Relaxed structures from a DFT study of an adlayer of ZrCp on Al-terminated D023-ZrAl3(110)

They can include metastable forms and reference structures, such as a clean host or a free molecule. Learned potentials proposed many of the starting structures, and made any amorphous part.

A slab (Al110C60H60Zr42), relaxed in rev-vdW-DF2 with the first 80 atoms held:
272
Lattice="16.5987 0 0 -7.5872 14.7631 0 0 0 27.5" pbc="T T F"
Al 8.299 0 6
Al 15.389 0.738 6
Al 5.881 1.476 6
Al 12.971 2.215 6
Al 3.462 2.953 6
Al 10.552 3.691 6
Al 1.044 4.429 6
Al 8.134 5.167 6
Al -1.375 5.905 6
Al 5.715 6.643 6
Al -3.794 7.382 6
Al 3.296 8.12 6
Al 10.386 8.858 6
Al 0.878 9.596 6
Al 7.968 10.334 6
Al -1.541 11.072 6
Al 5.549 11.81 6
Al -3.959 12.549 6
Al 3.131 13.287 6
Al -6.378 14.025 6
Al 3.546 0.37 7.417
Zr 10.692 1.2 7.417
Zr 1.07 1.753 7.417
Al 8.216 2.583 7.417
Al -1.292 3.323 7.417
Zr 5.854 4.153 7.417
Zr 12.831 4.705 7.417
Al 3.379 5.535 7.417
Al 10.47 6.275 7.417
Zr 1.017 7.105 7.417
Zr 7.994 7.658 7.417
Al -1.458 8.488 7.417
Al 5.633 9.228 7.417
Zr -3.82 10.058 7.417
Zr 3.157 10.611 7.417
Al 10.303 11.441 7.417
Al 0.796 12.181 7.417
Zr 7.942 13.011 7.417
Zr -1.68 13.563 7.417
Al 5.466 14.393 7.417
Al 8.299 0 8.834
Al 15.389 0.738 8.834
Al 5.881 1.476 8.834
Al 12.971 2.215 8.834
Al 3.462 2.953 8.834
Al 10.552 3.691 8.834
Al 1.044 4.429 8.834
Al 8.134 5.167 8.834
Al -1.375 5.905 8.834
Al 5.715 6.643 8.834
Al -3.794 7.382 8.834
Al 3.296 8.12 8.834
Al 10.386 8.858 8.834
Al 0.878 9.596 8.834
Al 7.968 10.334 8.834
Al -1.541 11.072 8.834
Al 5.549 11.81 8.834
Al -3.959 12.549 8.834
Al 3.131 13.287 8.834
Al -6.378 14.025 8.834
Zr 3.488 0.276 10.25
Al 10.634 1.106 10.25
Al 1.127 1.846 10.25
Zr 8.273 2.676 10.25
Zr -1.349 3.229 10.25
Al 5.797 4.059 10.25
Al 12.889 4.799 10.25
Zr 3.436 5.629 10.25
Zr 10.413 6.182 10.25
Al 0.96 7.012 10.25
Al 8.051 7.752 10.25
Zr -1.401 8.582 10.25
Zr 5.576 9.134 10.25
Al -3.877 9.964 10.25
Al 3.214 10.704 10.25
Zr 10.36 11.534 10.25
Zr 0.738 12.087 10.25
Al 7.885 12.917 10.25
Al -1.623 13.657 10.25
Zr 5.523 14.487 10.25
Al 5.863 1.466 11.54
Al 3.473 2.933 11.628
Al 1.054 4.426 11.643
Al 12.798 7.39 11.553
Al 10.376 8.865 11.584
Al 0.713 14.755 11.625
Al 15.381 0.724 11.684
Al 10.565 3.715 11.739
Al 8.161 5.167 11.699
Al -1.369 5.909 11.705
Al 5.702 6.651 11.704
Al 3.305 8.113 11.694
Al 0.888 9.598 11.709
Al 7.976 10.348 11.654
Al -1.552 11.07 11.677
Al 5.539 11.819 11.651
Al -3.981 12.563 11.704
Al 3.111 13.274 11.679
Al -6.391 14.027 11.707
Al 13.008 2.215 11.752
Zr 5.876 4.139 13.031
Zr 8.002 7.678 13.033
Al 5.639 9.266 13.019
Zr -3.832 10.078 13.032
Zr 10.712 1.203 13.056
Zr 1.04 1.73 13.127
Zr 12.867 4.696 13.137
Zr 1.054 7.102 13.099
Al -1.389 8.581 13.108
Zr 3.139 10.583 13.095
Al 10.322 11.529 13.104
Al 0.781 12.128 13.091
Zr 7.91 13.014 13.082
Zr -1.697 13.521 13.068
Al 5.421 14.347 13.118
Al -1.3 3.306 13.158
Al 3.461 0.24 13.317
Al 8.271 2.604 13.309
Al 3.425 5.524 13.253
Al 10.477 6.248 13.321
Al 5.813 1.368 14.153
Al -3.604 7.361 14.191
Al 10.428 8.975 14.246
Al 3.534 2.881 14.351
Al 1.065 4.369 14.368
Al 7.962 10.346 14.442
Al 5.517 11.823 14.426
Al 0.595 14.633 14.359
Al 15.173 0.742 14.51
Al 8.137 5.189 14.526
Al -1.609 11.045 14.548
Al 3.031 13.3 14.518
Al -1.324 5.853 14.559
Al 5.795 6.626 14.608
Al 3.374 8.029 14.55
Al -6.449 13.953 14.589
Al 10.528 3.758 14.665
Al 0.941 9.513 14.71
Al -3.958 12.597 14.786
Al 12.762 2.402 15.064
H 1.415 1.845 15.842
H 11.872 7.634 15.82
Zr 5.652 9.19 15.803
H 8.238 2.76 15.873
Zr 0.548 12.083 15.943
Zr 10.148 1.178 15.986
Zr -1.455 8.505 15.97
Zr 10.278 11.408 15.956
Zr 5.195 14.451 16.004
Zr -1.13 3.171 16.068
Zr 5.92 3.507 16.117
H 10.79 5.962 16.12
Zr 8.591 7.93 16.073
H 3.682 5.609 16.208
Zr 0.911 6.56 16.251
C -3.731 7.812 16.292
H -3.993 10.067 16.355
H 6.352 0.973 16.729
H 2.734 9.543 16.741
H 16.003 0.241 16.78
C 0.918 1.96 16.826
C -3.604 9.163 16.833
C 8.096 2.349 16.895
H 8.484 4.777 16.963
C 4.281 5.079 16.952
H -2.622 5.926 17.04
C 10.212 6.218 17.034
H 6.032 6.429 17.223
C 3.701 9.482 17.231
H 4.293 11.596 17.154
H 7.63 12.265 17.224
C -0.189 1.125 17.291
H 3.117 3.21 17.294
C 8.887 5.726 17.292
C -3.285 6.858 17.34
H -1.431 14.018 17.339
C 7.003 1.566 17.381
Zr 12.321 4.649 17.41
Zr -5.621 14.629 17.358
C 0.833 3.209 17.539
C 3.965 3.825 17.54
H 1.541 4.016 17.457
C 5.524 5.508 17.498
C 4.525 10.594 17.481
H -2.194 11.497 17.48
C 8.56 11.855 17.616
H 4.003 7.317 17.651
C 4.365 8.326 17.72
H 8.116 9.688 17.748
C -1.2 11.858 17.733
C -0.798 13.213 17.683
C 10.387 7.383 17.839
C 8.858 10.483 17.827
H 11.281 7.98 17.879
C 11.556 0.323 17.973
H 4.733 0.929 18.009
C 8.946 2.629 17.999
H 9.763 3.341 17.965
C 9.727 12.621 17.964
H 13.196 1.814 18.079
C -0.022 7.687 18.113
C -3.051 9.046 18.128
C 5.694 10.134 18.145
H 3.135 13.017 18.061
C 0.549 13.303 18.134
C 3.995 13.666 18.134
C 12.895 0.784 18.188
H 10.651 0.948 18.151
H -0.814 8.443 18.175
C -0.095 11.099 18.213
C -0.886 1.897 18.281
C 8.299 6.563 18.274
C 5.593 8.73 18.298
H 1.763 9.014 18.298
C 10.19 10.389 18.307
H 1.111 14.22 18.278
C 5.958 4.532 18.428
H -1.1 5.722 18.38
C -2.872 7.681 18.429
C 1.345 8.021 18.363
C -5.87 11.672 18.4
C 5.324 13.278 18.369
H 9.51 13.656 18.393
C 6.14 14.426 18.393
C -0.242 3.128 18.451
C 4.988 3.511 18.468
C -0.187 6.3 18.463
H -0.086 10.052 18.473
H 6.516 10.728 18.521
C 0.981 11.988 18.451
C 3.907 0.59 18.622
C 9.232 7.563 18.616
H 10.74 9.507 18.587
H 5.672 12.285 18.586
H 7.205 14.397 18.597
H -4.861 11.871 18.73
C 7.194 1.394 18.781
H 7.356 6.416 18.778
C 1.999 6.872 18.84
H 6.291 8.101 18.838
H -2.828 9.864 18.813
H 14.916 1.542 18.911
C 1.069 5.823 18.902
H 1.947 11.692 18.856
H -3.189 13.199 18.941
H 2.678 2.448 18.973
H 6.882 4.508 18.998
C 2.82 1.385 19.09
H 5.036 2.652 19.121
C -3.868 14.032 19.11
C 8.373 2.035 19.155
H -0.534 3.868 19.188
H 3.025 6.798 19.181
H 1.307 4.84 19.289
H 6.558 0.806 19.441
H 11.233 2.381 19.437
H -2.423 7.337 19.354
H 9.073 8.328 19.372
C 11.709 3.35 19.494
H 9.985 4.792 19.541
C 13.103 3.574 19.634
C 11.056 4.612 19.575
H 13.869 2.816 19.717
C 1.941 0.544 19.816
C 13.312 4.957 19.793
C 12.05 5.603 19.76
H 11.87 6.667 19.865
C -5.062 14.017 19.863
H -2.322 5.425 19.963
H 8.786 2.077 20.163
H 1.023 0.856 20.31
H -5.491 13.16 20.371

A slab (Al110C60H60Zr42), relaxed in rev-vdW-DF2 with the first 80 atoms held:
272
Lattice="16.5987 0 0 -7.5872 14.7631 0 0 0 27.5" pbc="T T F"
Al 8.299 0 6
Al 15.389 0.738 6
Al 5.881 1.476 6
Al 12.971 2.215 6
Al 3.462 2.953 6
Al 10.552 3.691 6
Al 1.044 4.429 6
Al 8.134 5.167 6
Al -1.375 5.905 6
Al 5.715 6.643 6
Al -3.794 7.382 6
Al 3.296 8.12 6
Al 10.386 8.858 6
Al 0.878 9.596 6
Al 7.968 10.334 6
Al -1.541 11.072 6
Al 5.549 11.81 6
Al -3.959 12.549 6
Al 3.131 13.287 6
Al -6.378 14.025 6
Al 3.546 0.37 7.417
Zr 10.692 1.2 7.417
Zr 1.07 1.753 7.417
Al 8.216 2.583 7.417
Al -1.292 3.323 7.417
Zr 5.854 4.153 7.417
Zr 12.831 4.705 7.417
Al 3.379 5.535 7.417
Al 10.47 6.275 7.417
Zr 1.017 7.105 7.417
Zr 7.994 7.658 7.417
Al -1.458 8.488 7.417
Al 5.633 9.228 7.417
Zr -3.82 10.058 7.417
Zr 3.157 10.611 7.417
Al 10.303 11.441 7.417
Al 0.796 12.181 7.417
Zr 7.942 13.011 7.417
Zr -1.68 13.563 7.417
Al 5.466 14.393 7.417
Al 8.299 0 8.834
Al 15.389 0.738 8.834
Al 5.881 1.476 8.834
Al 12.971 2.215 8.834
Al 3.462 2.953 8.834
Al 10.552 3.691 8.834
Al 1.044 4.429 8.834
Al 8.134 5.167 8.834
Al -1.375 5.905 8.834
Al 5.715 6.643 8.834
Al -3.794 7.382 8.834
Al 3.296 8.12 8.834
Al 10.386 8.858 8.834
Al 0.878 9.596 8.834
Al 7.968 10.334 8.834
Al -1.541 11.072 8.834
Al 5.549 11.81 8.834
Al -3.959 12.549 8.834
Al 3.131 13.287 8.834
Al -6.378 14.025 8.834
Zr 3.488 0.276 10.25
Al 10.634 1.106 10.25
Al 1.127 1.846 10.25
Zr 8.273 2.676 10.25
Zr -1.349 3.229 10.25
Al 5.797 4.059 10.25
Al 12.889 4.799 10.25
Zr 3.436 5.629 10.25
Zr 10.413 6.182 10.25
Al 0.96 7.012 10.25
Al 8.051 7.752 10.25
Zr -1.401 8.582 10.25
Zr 5.576 9.134 10.25
Al -3.877 9.964 10.25
Al 3.214 10.704 10.25
Zr 10.36 11.534 10.25
Zr 0.738 12.087 10.25
Al 7.885 12.917 10.25
Al -1.623 13.657 10.25
Zr 5.523 14.487 10.25
Al 1.036 4.424 11.547
Al 8.296 0.003 11.623
Al 5.873 1.491 11.636
Al -1.396 5.899 11.562
Al 12.797 7.389 11.558
Al 10.372 8.86 11.572
Al 15.383 0.702 11.7
Al 12.983 2.188 11.738
Al 3.473 2.947 11.678
Al 10.531 3.678 11.734
Al 8.114 5.179 11.659
Al 5.686 6.665 11.734
Al 3.295 8.134 11.684
Al 0.887 9.602 11.662
Al 7.966 10.336 11.698
Al -1.541 11.084 11.697
Al 5.557 11.794 11.683
Al -3.954 12.58 11.726
Al 3.128 13.281 11.666
Al -6.385 14.016 11.701
Zr 1.053 1.723 13.034
Zr 1.001 7.103 13.038
Al -1.444 8.525 13.047
Al 0.801 12.158 13.031
Zr 10.676 1.15 13.057
Zr 5.857 4.19 13.083
Zr 12.809 4.681 13.087
Al 3.399 5.601 13.109
Zr 7.967 7.671 13.075
Zr -3.82 10.086 13.056
Zr 3.14 10.596 13.088
Al 10.355 11.521 13.095
Zr 7.953 12.976 13.142
Zr -1.665 13.552 13.133
Al 5.473 14.36 13.078
Al 5.576 9.175 13.212
Al 8.227 2.6 13.264
Al -1.337 3.221 13.304
Al 10.427 6.231 13.253
Al 3.501 0.295 13.365
Al 1.029 4.393 14.168
Al -1.461 5.842 14.194
Al -3.746 7.405 14.2
Al 10.415 8.951 14.211
Al 5.792 1.504 14.348
Al 8.151 5.22 14.444
Al 0.667 14.651 14.351
Al 3.403 3.053 14.462
Al 0.891 9.588 14.478
Al 7.874 10.307 14.52
Al 5.537 11.77 14.459
Al 3.158 13.249 14.48
Al 15.311 0.736 14.57
Al 10.539 3.611 14.584
Al 3.32 8.142 14.597
Al -1.57 11.016 14.582
Al -6.284 13.965 14.627
Al 12.89 2.209 14.743
Al 5.754 6.515 14.933
Al -3.794 12.625 14.959
H 0.383 7.044 15.496
H 7.821 2.849 15.839
H 10.968 6.265 15.827
Zr 0.756 12.016 15.845
Zr -1.386 8.313 15.87
Zr 10.352 11.365 15.928
Zr 5.494 14.398 15.903
H 1.789 1.666 15.967
Zr 2.934 5.68 15.97
H 11.923 8.101 16.07
Zr 10.124 0.903 16.217
Zr 8.666 8.022 16.178
Zr 5.593 9.01 16.241
Zr 5.466 3.778 16.327
H 8.668 4.708 16.32
H -2.332 6.245 16.348
C -3.636 8.092 16.446
H -0.685 2.503 16.532
H -0.141 4.565 16.54
Zr 12.611 4.867 16.508
C 0.553 6.704 16.549
H 6.985 0.466 16.744
C 8.995 5.662 16.743
C 1.21 1.401 16.848
C 8.174 2.354 16.752
C 10.387 6.089 16.773
C 0.518 5.33 16.944
H -3.597 10.29 16.955
C -3.007 6.932 17.096
C -3.2 9.292 17.142
C 7.806 1.04 17.165
C -0.069 1.895 17.188
H 1.764 8.408 17.211
H 3.573 12.376 17.204
Zr 9.015 14.066 17.157
H 14.166 2.373 17.288
H 6.123 11.775 17.329
C 1.489 7.372 17.37
C 8.996 10.266 17.534
H -1.842 11.419 17.482
C 9.186 2.828 17.638
H 9.696 3.775 17.597
H 8.115 9.594 17.583
C 4.347 13.026 17.595
H 4.838 1.124 17.727
H 2.801 2.907 17.732
H -0.009 9.381 17.745
C -0.783 11.502 17.698
C 8.773 11.722 17.705
C 5.712 12.715 17.667
C 13.641 3.135 17.849
C 0.175 10.45 17.774
H 11.617 2.252 17.855
C 8.334 6.19 17.885
C 10.502 6.937 17.916
C 10.326 10.018 17.928
H 7.734 11.987 17.855
C 1.726 0.669 17.983
C 3.818 3.097 18.048
H 10.844 9.077 17.98
C -0.116 12.708 18.013
H -0.604 13.67 18.038
C 4.176 14.378 18.025
C 4.88 2.15 18.082
C 12.257 3.068 18.146
C 1.362 5.192 18.069
C -2.151 7.493 18.131
C 1.426 11.015 18.108
Zr -4.709 13.267 18.101
H 2.819 0.718 18.159
H 7.316 5.956 18.169
H 11.423 7.409 18.241
H 3.097 8.571 18.218
C -2.363 8.88 18.204
C 6.414 13.851 18.188
H 10.81 0.046 18.342
C 8.575 0.73 18.311
C 1.957 6.458 18.338
H 5.067 6.712 18.304
C 4.146 8.757 18.32
H 2.345 10.465 18.252
C -5.659 11.25 18.311
C 1.25 12.406 18.279
C 13.042 0.097 18.438
C 14.147 4.331 18.413
H -1.421 4.675 18.377
C 5.175 7.784 18.415
C -0.357 1.51 18.524
C 4.325 4.329 18.542
C 4.716 10.028 18.523
C 9.416 1.834 18.6
C 9.276 6.975 18.598
H 4.187 10.967 18.581
H 2.026 13.081 18.61
C 6.01 2.788 18.662
H 1.491 4.286 18.656
C 6.381 8.476 18.687
C 9.831 12.27 18.662
H 7.391 13.832 18.709
H 3.757 5.214 18.773
H -1.476 6.931 18.777
C 6.094 9.858 18.758
H 13.232 1.046 18.918
H 6.953 2.327 18.922
C 5.679 4.13 18.916
C 11.9 4.212 18.894
H -1.888 9.537 18.928
H -4.765 11.103 18.93
C 0.731 0.79 19.04
H 7.322 8.035 18.962
H 6.801 10.633 19.034
H 0.887 14.631 18.955
H 15.329 1.73 19.07
C 13.063 4.992 19.059
H 2.612 6.697 19.172
H -1.843 14.57 19.234
H 10.911 4.465 19.27
H 10.105 1.9 19.44
H 6.315 4.852 19.42
H 9.107 7.507 19.534
H 13.115 5.939 19.588
C -2.711 14.064 19.643
H -2.092 11.915 19.685
H 9.547 12.315 19.735
C -2.838 12.672 19.903
H 0.802 0.394 20.047
H 3.545 1.019 20.151
C -3.863 14.71 20.157
C -4.069 12.468 20.566
C -4.718 13.72 20.696
H -4.456 11.519 20.928
H -5.671 13.879 21.192

A slab (Al110C60H60Zr42), relaxed in rev-vdW-DF2 with the first 80 atoms held:
272
Lattice="16.5987 0 0 -7.5872 14.7631 0 0 0 27.5" pbc="T T F"
Al 8.299 0 6
Al 15.389 0.738 6
Al 5.881 1.476 6
Al 12.971 2.215 6
Al 3.462 2.953 6
Al 10.552 3.691 6
Al 1.044 4.429 6
Al 8.134 5.167 6
Al -1.375 5.905 6
Al 5.715 6.643 6
Al -3.794 7.382 6
Al 3.296 8.12 6
Al 10.386 8.858 6
Al 0.878 9.596 6
Al 7.968 10.334 6
Al -1.541 11.072 6
Al 5.549 11.81 6
Al -3.959 12.549 6
Al 3.131 13.287 6
Al -6.378 14.025 6
Al 3.546 0.37 7.417
Zr 10.692 1.2 7.417
Zr 1.07 1.753 7.417
Al 8.216 2.583 7.417
Al -1.292 3.323 7.417
Zr 5.854 4.153 7.417
Zr 12.831 4.705 7.417
Al 3.379 5.535 7.417
Al 10.47 6.275 7.417
Zr 1.017 7.105 7.417
Zr 7.994 7.658 7.417
Al -1.458 8.488 7.417
Al 5.633 9.228 7.417
Zr -3.82 10.058 7.417
Zr 3.157 10.611 7.417
Al 10.303 11.441 7.417
Al 0.796 12.181 7.417
Zr 7.942 13.011 7.417
Zr -1.68 13.563 7.417
Al 5.466 14.393 7.417
Al 8.299 0 8.834
Al 15.389 0.738 8.834
Al 5.881 1.476 8.834
Al 12.971 2.215 8.834
Al 3.462 2.953 8.834
Al 10.552 3.691 8.834
Al 1.044 4.429 8.834
Al 8.134 5.167 8.834
Al -1.375 5.905 8.834
Al 5.715 6.643 8.834
Al -3.794 7.382 8.834
Al 3.296 8.12 8.834
Al 10.386 8.858 8.834
Al 0.878 9.596 8.834
Al 7.968 10.334 8.834
Al -1.541 11.072 8.834
Al 5.549 11.81 8.834
Al -3.959 12.549 8.834
Al 3.131 13.287 8.834
Al -6.378 14.025 8.834
Zr 3.488 0.276 10.25
Al 10.634 1.106 10.25
Al 1.127 1.846 10.25
Zr 8.273 2.676 10.25
Zr -1.349 3.229 10.25
Al 5.797 4.059 10.25
Al 12.889 4.799 10.25
Zr 3.436 5.629 10.25
Zr 10.413 6.182 10.25
Al 0.96 7.012 10.25
Al 8.051 7.752 10.25
Zr -1.401 8.582 10.25
Zr 5.576 9.134 10.25
Al -3.877 9.964 10.25
Al 3.214 10.704 10.25
Zr 10.36 11.534 10.25
Zr 0.738 12.087 10.25
Al 7.885 12.917 10.25
Al -1.623 13.657 10.25
Zr 5.523 14.487 10.25
Al 3.467 2.958 11.541
Al 8.303 0 11.631
Al 5.873 1.466 11.621
Al 1.046 4.433 11.63
Al -3.789 7.387 11.56
Al 10.381 8.868 11.573
Al 15.397 0.714 11.709
Al 13.016 2.204 11.748
Al 10.556 3.689 11.668
Al 8.152 5.18 11.666
Al -1.376 5.894 11.709
Al 5.677 6.662 11.73
Al 3.29 8.122 11.705
Al 0.88 9.587 11.715
Al 7.969 10.354 11.662
Al -1.548 11.066 11.658
Al 5.547 11.804 11.689
Al -3.964 12.565 11.712
Al 3.132 13.268 11.659
Al -6.375 14.025 11.727
Zr 10.687 1.174 12.998
Zr 5.894 4.165 13.049
Zr 7.977 7.704 13.014
Zr -3.799 10.062 13.048
Al 0.807 12.153 13.024
Zr 1.084 1.749 13.078
Zr 12.813 4.713 13.091
Zr 1.028 7.093 13.073
Al -1.416 8.511 13.083
Al 5.577 9.214 13.113
Zr 3.109 10.588 13.137
Al 10.38 11.544 13.125
Zr -1.65 13.505 13.052
Al 5.462 14.347 13.098
Al 10.455 6.282 13.237
Zr 7.96 12.994 13.16
Al 3.516 0.247 13.335
Al -1.34 3.269 13.313
Al 3.405 5.536 13.259
Al 8.2 2.536 13.388
Al 3.603 2.918 14.186
Al -3.716 7.384 14.208
Al 10.426 8.967 14.217
Al 1.007 4.381 14.34
Al 5.894 1.231 14.368
Al 10.452 3.652 14.411
Al 7.875 10.338 14.432
Al 0.711 14.619 14.373
Al 15.219 0.761 14.525
Al 8.144 5.309 14.461
Al -1.532 11.052 14.488
Al 5.506 11.798 14.471
Al 3.139 13.328 14.454
Al -1.455 5.868 14.58
Al 3.326 8.004 14.588
Al 12.856 2.288 14.711
Al -6.251 13.99 14.696
Al 5.751 6.562 14.755
Al 0.953 9.394 14.79
Al -3.865 12.619 14.836
H 10.647 6.441 15.818
Zr 0.737 12.007 15.817
Zr -1.59 8.583 15.932
Zr 10.331 1.324 16.022
H 1.1 2.122 15.95
Zr 6.131 3.352 16.044
Zr 5.52 9.076 16.011
Zr 10.239 11.361 15.969
Zr 5.389 14.474 15.988
H 2.794 3.037 16.062
H 11.881 7.741 16.142
Zr 8.581 8.087 16.09
Zr 0.798 6.522 16.252
H 8.427 4.747 16.423
H -4.172 10.346 16.378
C 3.782 3.099 16.544
H 8.683 3.164 16.534
Zr 11.976 4.619 16.479
H 15.181 2.519 16.681
C 8.702 5.775 16.673
C -3.857 8.134 16.683
C 10.12 6.17 16.785
H 4.327 0.943 16.936
C 0.65 1.749 16.864
H 3.835 5.293 16.892
C -3.731 9.528 16.949
H 8.196 0.57 16.977
Zr 8.745 14.228 17
H -2.07 11.866 17.128
H 3.22 12.606 17.116
C 4.454 1.997 17.187
C 4.201 4.313 17.182
C -0.682 1.966 17.259
H 2.708 8.42 17.329
H -0.865 14.186 17.261
H 5.719 11.802 17.442
H 7.478 12.201 17.42
C 8.198 2.766 17.45
H 7.886 9.696 17.548
C -1.048 11.991 17.468
H -2.841 6.378 17.604
C -3.006 7.446 17.596
C 8.73 10.418 17.585
C 8.507 11.869 17.561
C -0.411 13.248 17.561
C 4.016 13.182 17.569
C 8.306 1.354 17.741
H 13.444 2.266 17.66
C 7.963 6.415 17.738
C 3.715 8.651 17.672
H 2.022 3.959 17.83
H -0.608 4.117 17.764
H 3.615 10.86 17.823
C 5.338 12.758 17.765
C 1.328 1.033 17.914
H 4.744 6.66 17.891
C 10.152 7.115 17.879
H 2.417 1.135 18.022
H 6.934 6.19 17.99
C 4.758 7.736 17.998
C -2.868 9.681 18.043
C 4.177 9.953 17.973
C -0.141 10.998 17.96
Zr -5.038 13.533 17.998
C 3.911 14.543 18.001
C 12.868 3.057 18.111
C 1.452 4.847 18.058
C 0.047 4.919 18.069
H -0.312 9.933 18.072
C 10.027 10.227 18.099
C 0.891 13.037 18.093
H 10.559 0.302 18.235
H 10.744 2.226 18.244
C 5.257 2.556 18.214
C 5.076 3.968 18.226
H 11.053 7.597 18.239
C 11.444 3.065 18.273
H 10.528 9.3 18.319
C 1.052 11.653 18.334
H 1.623 13.788 18.334
C -2.389 8.413 18.43
C 10.609 11.508 18.398
C 6.067 13.816 18.381
C 1.952 6.098 18.502
C -0.328 6.195 18.54
C 8.886 7.197 18.477
C 5.834 8.481 18.537
C 5.481 9.844 18.523
H -2.599 10.613 18.515
C 12.756 0.126 18.57
C 15.766 1.458 18.587
C 13.372 4.282 18.591
H -2.182 4.558 18.633
C 9.474 12.527 18.556
C 8.159 3.431 18.718
H 2.988 6.353 18.679
H 5.504 0.015 18.809
H -1.332 6.483 18.782
C 0.849 6.942 18.792
H 1.923 11.173 18.771
H 5.941 2.023 18.868
C 11.104 4.314 18.862
H 8.121 4.502 18.874
H 5.584 4.653 18.902
H 6.09 10.64 18.938
H 7.043 13.733 18.866
C 0.387 0.93 19.009
H 6.726 8.081 18.994
H 12.947 1.029 19.131
C 8.233 1.193 19.14
H 10.108 4.631 19.134
C 12.282 5.056 19.059
H -5.167 11.448 19.116
H 14.869 1.501 19.195
H 0.906 7.952 19.194
H -1.694 8.246 19.248
C -2.915 14.329 19.337
H 8.663 7.804 19.354
H 12.34 6.053 19.486
H -2.23 12.221 19.53
H 9.105 12.66 19.598
H 8.196 0.253 19.685
C 8.149 2.474 19.728
C -2.994 12.966 19.722
H 3.362 1.307 19.835
C 3.55 0.238 19.879
H 0.572 0.493 19.983
C -4.163 12.797 20.492
C -4.835 14.04 20.561
H 8.077 2.676 20.796
H -4.496 11.874 20.963
H -5.739 14.229 21.133
